First-principles data

[r2SCAN] NiPt3 (I4/mmm): magnetisation = 0.42 T, spin polarisation at Fermi level = -46 %
[r2SCAN shifted to the HSE06 gap] orthorhombic La2CuSbS5 (Ima2): theoretical onset above band gap = 0.12 eV, onset of direct absorption at 10 per μm = 2.76 eV, direct absorption at 589 nm = 0.00 per μm, efficiency of an ideal solar cell 0.5 μm thick by direct absorption = 11.5 %
[r2SCAN] monoclinic PbPuO5 (C2/c): theoretical band gap = 0.50 eV
[r2SCAN+rVV10] monoclinic AgRuF7 (P21/c): shear modulus = 9.7 GPa, Young's modulus = 25.7 GPa, Poisson ratio = 0.33, density = 4.65 g/cm³, hydrostatic bulk modulus = 24.6 GPa, universal anisotropy index = 1.4
[r2SCAN+rVV10] triclinic C10H32CuN2O14P4 (P-1): nearest neighbours (H–O) = 0.97 Å, nearest neighbours (N–H) = 1.04 Å, nearest neighbours (H–C) = 1.09 Å, nearest neighbours (N–C) = 1.50 Å, nearest neighbours (P–O) = 1.50 Å, nearest neighbours (Cu–O) = 1.94 Å
[r2SCAN+U] orthorhombic NiGaBO4 (Cmcm): quadrupole coupling size (Ga) = 35.2 MHz, highest NQR line (Ga) = 20.1 MHz, field gradient Vzz (B) = -0.53 ×10²¹ V/m², field gradient's asymmetry (B) = 0.71, quadrupole coupling size (B) = 0.518 MHz, highest NQR line (B) = 0.280 MHz
[r2SCAN+rVV10] cubic BaIrAs (P213): unscreened plasma energy of free electrons = 2.40 eV, lowest plasmon = 12.19 eV, sunlight absorbed by an opaque piece = 54 %, daylight through a 10 nm film = 26 %, mean interband ε2 from 800 to 2500 nm = 19
[r2SCAN] monoclinic CsRbRuO4 (P21/m): largest spin moment within a sphere = 0.79 μB